formula & case & method & remark & C_Q (e²qQ/h) of ⁶⁷Zn [MHz] & asymmetry η$_{Q}$ of the quadrupole coupling tensor \\
\hline
amorphous InGaZnO4 & Zn atom (bonded to 5 O; 2.80 Å from the defect) at interstitial H (charge +1; as a hydroxyl; nearest metals Ga at 2.4 Å, Zn at 2.5 Å, Zn at 2.7 Å, Zn at 2.8 Å and Ga at 2.9 Å) & DFT-r2SCAN & such values missed their lab check; a learned potential made the glass; includes a lasting rearrangement of the glass & -31.8 & 0.16 \\